DFT results

Formula, System, Functional, Remark, Wavenumber of the highest harmonic normal mode of the defect in a frozen host [cm^-1], Bader effective charge of that F [e]
F on O's site in amorphous InGaZnO4 (cooled at 3 K/ps), "charge -1, as a fluoride ion, with two electrons trapped near it, with F bonded to Zn at 2.08 Å, In at 2.16 Å, In at 2.42 Å", r²SCAN, a learned potential made the glass, 378, -0.80